First-principles data

- diamond cubic Si (space group Fd-3m), Y on Si's site, net spin 1 μB at charge 0 and 0 μB at charge -1: HISS (remark: such values missed their lab check) vertical luminescence energy for conduction-band electron capture, initial defect charge 0 0.56 eV, optical ionization energy (vertical) for electron detrapping from charge -1 0.80 eV, photon energy of vertical emission on hole capture at charge -1, if radiative 0.62 eV, E_abs for hole photoemission to the valence band from q = 0 (vertical) 0.86 eV
- monoclinic zirconium oxide (space group P2₁/c), zirconium-site rhenium (Re_{Zr}), total magnetic moment 1 μB for q = +2 and 2 μB for q = +1: HISS (remark: such values missed their lab check) vertical luminescence energy for conduction-band electron capture, initial defect charge +2 2.76 eV, optical ionization energy (vertical) for electron detrapping from charge +1 4.92 eV
- monoclinic hafnium dioxide, oxygen-site arsenic (As_{O}), at the O site with 3 Hf neighbors (average distance 2.08 Å), spin moment 1 μB in the +2 charge state and 0 μB in the +1 charge state, with the +1 charge state in a metastable structure: DD-r²SCAN (remark: it has rearranged away from the named sites; one charge is never the lowest (negative U); such values missed their lab check) vertical luminescence energy for conduction-band electron capture, initial defect charge +2 2.43 eV, optical ionization energy (vertical) for electron detrapping from charge +1 4.33 eV
- beta-silicon nitride, germanium–vacancy defect pair (Ge_{Si}–V_{N}), N site surrounded by 3 Si atoms averaging 1.73 Å away, m_tot(q = +3) = 0 μB, m_tot(q = +2) = 1 μB: HSE06 (remark: one charge is never the lowest (negative U); such energies were too low in their lab check) vertical luminescence energy for conduction-band electron capture, initial defect charge +3 2.89 eV, E_abs for hole photoemission to the valence band from q = +3 (vertical) 2.87 eV
- 4H-SiC (space group P63mc), interstitial Si, net spin 0 μB at charge +4 and 1 μB at charge +3, in a metastable form at charge +4: HISS (remark: one charge is never the lowest (negative U); an unsure charge correction; such values missed their lab check) vertical luminescence energy for conduction-band electron capture, initial defect charge +4 3.01 eV, E_abs for hole photoemission to the valence band from q = +4 (vertical) 0.67 eV
- alpha-Al2O3 (space group R-3c), Cd on Al's site, net spin 2 μB at charge +1 and 1 μB at charge 0: HSE06 (remark: such energies were too low in their lab check) vertical luminescence energy for conduction-band electron capture, initial defect charge +1 6.34 eV, optical ionization energy (vertical) for electron detrapping from charge 0 7.93 eV, photon energy of vertical emission on hole capture at charge 0, if radiative 0.18 eV, E_abs for hole photoemission to the valence band from q = +1 (vertical) 1.78 eV
- beta-gallia, native gallium interstitial (Gaᵢ), total magnetic moment 1 μB for q = +2 and 0 μB for q = +1: HSE06 (remark: one charge is never the lowest (negative U); the host also self-traps holes; such energies were too low in their lab check) photon energy of vertical emission on hole capture at charge +1, if radiative 2.22 eV
- HZO (space group Pc), hafnium-site platinum (Pt_{Hf}), M_tot = 1 μ_B at q = -1, M_tot = 0 μ_B at q = -2, metastable state at q = -2: HSE06 (remark: such energies were too low in their lab check) vertical luminescence energy for conduction-band electron capture, initial defect charge -1 1.06 eV, optical ionization energy (vertical) for electron detrapping from charge -2 3.93 eV
- zinc-blende SiGe, silicon-site cadmium (Cd_{Si}), ordered-alloy cell, N↑ − N↓ equivalent to 1 μB with defect charge -1 and 0 μB with defect charge -2: HSE06 (remark: such energies were too low in their lab check) vertical luminescence energy for conduction-band electron capture, initial defect charge -1 0.39 eV, optical ionization energy (vertical) for electron detrapping from charge -2 0.63 eV, photon energy of vertical emission on hole capture at charge -2, if radiative 0.46 eV, E_abs for hole photoemission to the valence band from q = -1 (vertical) 0.70 eV
- gallium(III) nitride, nitrogen-site germanium (Ge_{N}), total magnetic moment 2 μB for q = +1 and 1 μB for q = 0: HSE06 (remark: such energies were too low in their lab check) vertical luminescence energy for conduction-band electron capture, initial defect charge +1 1.32 eV, optical ionization energy (vertical) for electron detrapping from charge 0 2.40 eV, photon energy of vertical emission on hole capture at charge 0, if radiative 0.81 eV, E_abs for hole photoemission to the valence band from q = +1 (vertical) 1.89 eV
- bixbyite indium sesquioxide (space group Ia3̄), indium-site molybdenum (Mo_{In}), at the In site with 6 O neighbors (average distance 2.19 Å), spin moment 1 μB in the +2 charge state and 2 μB in the +1 charge state, with the +2 charge state in a metastable structure: HSE06 (remark: the host also self-traps holes; such energies were too low in their lab check) photon energy of vertical emission on hole capture at charge +1, if radiative 1.27 eV
- hexagonal lanthanum(III) oxide (space group P3̄m1), lanthanum-site zinc (Zn_{La}), total magnetic moment 0 μB for q = -1 and 1 μB for q = -2: DD-r²SCAN (remark: one charge is never the lowest (negative U); the host also self-traps holes; such values missed their lab check) photon energy of vertical emission on hole capture at charge -2, if radiative 3.77 eV